Within r2SCAN, bismuth tetroxide (#15) is found to have a shortest distance from Bi to another atom of 2.091 Å.
monoclinic TaBiBa2O6 was studied in PBEsol, where its shortest distance from Bi to another atom equals 2.337 Å.